DFT results

otherwise H-terminated Si(001)-(2×1), reaction PH2* + H* → PH* + H2(g) (elimination from an adsorbed fragment; the group's H leaves with the other site's H, and its P atom bonds to that site) at neighbouring atoms of two dimers in one row (Si-PH2 and Si-H), 2.36 nm² surface cell by transition-state theory on HSE06-D3(BJ)//r2SCAN+rVV10 (remark: not checked against measurements) → log10 k (k in s⁻¹) at 400 °C -2.6, log10 k (k in s⁻¹) at 600 °C 1.5, log10 k (k in s⁻¹) at 800 °C 4.1, log10 k (k in s⁻¹) at 1000 °C 5.9